Calculated properties

PBEsol on HSE06 geometries gives La_{Zr}-Sc_{Zr} in monoclinic ZrO2 (spin-1/2 center with charge -1 and roughly C1 symmetry) (remark: this charge is never the stable one) a net spin on all the La atoms of 0.03 electrons, a net spin on all the O atoms of 0.99 electrons, a net spin on all the Sc atoms of -0.01 electrons and a net spin on all the Zr atoms of -0.01 electrons.